- NbRh3 (P63/mmc): r2SCAN formation energy per atom -0.57 eV atom⁻¹
- VPd6Au2 (C2/m), +3% shear strain between [001] and [010]: r2SCAN ⟨dNN⟩ 2.736 Å, shortest bond length from V to its first coordination sphere 2.716 Å, d_max from V to its first coordination shell 2.827 Å